## Al on Ga's site with added H near the interface of amorphous Al2O3 on β-Ga2O3(-201), 7.0 Å inside β-phase Ga2O3 from interface #1
HISS results
remark: one site in one model; its depth differs with its charge; not checked against measurements
binding energy (positive if bound) relative to a free H atom (Fermi level at the VBM of β-Ga2O3): 5.97 eV
binding energy (positive if bound) relative to a free H atom (Fermi level at mid-gap of β-Ga2O3): 3.29 eV
binding energy (positive if bound) relative to a free H atom (Fermi level at the CBM of β-Ga2O3): 0.62 eV